Computed values

CaBi₂O₆ [P3̄1m, trigonal] by HLE17 -> calculated lowest direct band-gap energy E_dir 1.651 eV
ordered KSe₀.₅S₀.₅ [P6₃mc, hexagonal], biaxial ε∥ = +3%, (0001) plane by r2SCAN -> calculated lowest direct band-gap energy E_dir 1.632 eV
ordered In₀.₇₅Ga₀.₂₅P₀.₇₅As₀.₂₅ [Amm2, orthorhombic] by r2SCAN -> formation energy from the elements -0.4 eV/atom
ordered In₀.₂₅Al₀.₇₅Sb [P4̄3m, cubic] by BEEF-vdW -> average volume per atom 32 Å³/atom
Rb₂LiIrO₆ [Fm3̄m, cubic] by LDA -> formation energy from the elements -1.3 eV/atom
Zn₂Sn₂Bi₃As [C2, monoclinic] by r2SCAN -> average volume per atom 32 Å³/atom
TaV₄Mo₃ [P4/mmm, tetragonal] by PET-OMat-S (machine-learned potential) -> lowest ω_opt(Γ) (< 0 if imaginary) 110.7 1/cm
Al₂NP [Pmc2₁, orthorhombic] by PET-OMAD-S (machine-learned potential) -> formation energy from the elements -0.9 eV/atom
ScSbO₄ [Cmmm, orthorhombic] by r2SCAN -> longest Sb–neighbour distance in the first coordination sphere 2.029 Å
AgCuAl2Se4 [I-4] by PET-MAD-S 1.6+D3(BJ) (machine-learned potential) (remark: without LO-TO splitting) -> top zone-centre optical mode 369 1/cm
Al₂Ga₃BP₆ [Pmm2, orthorhombic] by PBEsol -> lowest ω_opt(Γ) (< 0 if imaginary) 72.40 1/cm
Sc₃Ru₂Ni [P4/mmm, tetragonal] by LDA -> formation energy from the elements -0.6 eV/atom
Pt2Au3 [R-3m] by HSE06 -> calculated energy gap 0.0 eV
CaLa₂O₄ [Fd3̄m, cubic] by r2SCAN -> volumetric mass density 4.862 g cm⁻³, average distance from each atom to its closest neighbor 2.389 Å, a-axis lattice constant 10.14 Å, average of the 6 shortest interatomic distances from the La site 2.441 Å
ZrPd₂Ga [P6₃/mmc, hexagonal] by HSE06 -> calculated energy gap 0.0 eV
CaCoCu2O4 [P4/mmm] by mTASK -> magnetization M 0.4 Bohr magnetons per atom
CaPtSiGe₂ [I4mm, tetragonal] by SCAN -> average volume per atom 19 Å³/atom
BSiAsN₄ [R3, rhombohedral] by HSE06 -> average volume per atom 13 Å³/atom
LaYSbTe [R3m, rhombohedral] by rev-vdW-DF2 -> formation energy from the elements -1.4 eV/atom
M'-YTaO4 [P2/c], +1.5% shear strain between [010] and [100] by PBEsol -> lowest ω_opt(Γ) (< 0 if imaginary) 118.5 1/cm
InGa₃NAs₃ [Pm, monoclinic] by AM05 -> calculated energy gap 0.0 eV
Ti₃MoC₂N₂ [Cmmm, orthorhombic] by PBEsol -> Debye temperature from elastic constants 897.1 K
ReFe₂Ni [P4/mmm, tetragonal], pressurized to 2.5 GPa by MACE-MPA-0 (machine-learned potential) (remark: doubtful: it relaxed to a cell whose proportions differ from the given one's by over 8%) -> lowest ω_opt(Γ) (< 0 if imaginary) 112.4 1/cm
NaCaP [F-43m] by LDA (remark: doubtful) -> hole effective mass (harmonic mean over directions) 3.434 mₑ